Computed values

crystal & system & method & remark & result \\
\hline
amorphous oxide with a metal composition of In:Ga:Zn = 3:2:1 & In atom (neighbours O at 2.01, 2.06, 2.11 and 2.15 Å; nearest metal Ga at 3.27 Å; 3.5 Å from the defect) at interstitial H (charge +1; as a hydroxyl; nearest metals Ga at 2.4 Å, Ga at 2.7 Å, In at 2.8 Å, Ga at 3.1 Å and Ga at 3.4 Å) & r²SCAN ΔSCF & not checked against measurements; a learned potential made the glass; without the cell's charged background, about 0.2 eV higher per unit of positive charge & core-level In 3d binding-energy shift (relative to its element's mean in the defect-free film) 0.67 eV \\
antipolar orthorhombic (Pbca) Hf0.5Zr0.5O2 with Si on 6.25% of the cation sites & clamped to the polar phase's (001) plane at 0% biaxial strain, in its own lowest orientation, one quasi-random Hf15Zr15Si2O64 cell & GGA-PBEsol & not checked against measurements; the monoclinic phase is strongly distorted & energy relative to the monoclinic film 64.5 meV per formula unit \\
clean (110) facet of Mo & reaction MoO2Cl2 → MoO2Cl* + Cl* at a full inhibitor layer of pivalic acid (bound by tBuCOOH → C5H9O* + O* + ½ H2; 2.6 per nm²), 1.54 nm² supercell, gas pressure 10 Pa & transition-state theory on rev-vdW-DF2//r²SCAN+rVV10 & not checked against measurements; from a constrained structure, not a true saddle; the top may be a constrained point on the way into the layer; with estimated vibrations & log10 of the rate constant of the reaction from the adsorbed state in s⁻¹ (400 °C) 8.3 \\
gas-phase reaction Ge(NMe2)2 → GeH(NMe2) + MeN=CH2 & - & PBE0-D3(BJ) & not checked against measurements & reaction enthalpy at 298 K 147.5 kJ/mol; reaction entropy at 298 K and 1 bar 171 J/(mol K) \\
Mg+W co-substituted ZrO2 with the tetragonal P42/nmc structure (cation-site fractions: 3.12% Mg, 3.12% W) & fully relaxed Zr30MgWO64 supercell, one special quasi-random structure & r²SCAN & the same calculation in r2SCAN+rVV10 missed its lab check & mean static permittivity (at fixed strain) 57.7; lowest principal static permittivity (at fixed strain) 19.2; middle principal static permittivity (at fixed strain) 72.9; highest principal static permittivity (at fixed strain) 81.1 \\
initially clean RuAl(110) after adsorption of 1.0 Cl atoms per nm² & simulation cell with a 1.00 nm² cross-section parallel to the surface & r²SCAN+rVV10 & r2SCAN+rVV10's magnetism here may be an artefact & mean Bader charge before the modification (surface Al bonded to 1 Cl of the added atoms) 1.72 e; mean Bader charge after the modification (surface Al bonded to 1 Cl of the added atoms) 1.98 e; mean length of the intact back bonds to Ru before the modification (surface Al bonded to 1 Cl of the added atoms) 2.574 Å; mean length of the intact back bonds to Ru after the modification (surface Al bonded to 1 Cl of the added atoms) 2.590 Å \\
the reaction Al(C2H5)I* → Al(C2H5)* + I* on Al-terminated Al3Ta(110) & - & harmonic transition-state theory on optB88-vdW//rev-vdW-DF2 & the same calculation in rev-vdW-DF2 missed its lab check on barriers; the saddle has no imaginary mode on a rigid slab & log10 of the forward rate constant in s⁻¹ (200 °C) 9.3; log10 of the forward rate constant in s⁻¹ (300 °C) 9.9; log10 of the forward rate constant in s⁻¹ (400 °C) 10.3; log10 of the backward rate constant in s⁻¹ (300 °C, per site at unit coverages) 12.5 \\
polar orthorhombic (Pca21) HfO2 with Ce on 6.25% of the cation sites, with the dopants filling adjacent cation planes in turn, normal to the polar phase's c axis & stress-free, Hf30Ce2O64 cell, uniform polarization reversal through the tetragonal structure & r²SCAN+rVV10 & not checked against measurements & switching barrier 68.4 meV per formula unit; energy of the reversed state relative to the start, with the dopants left in place 0.0 meV per formula unit; spontaneous polarization (half the charge switched along c) 51.7 μC/cm² \\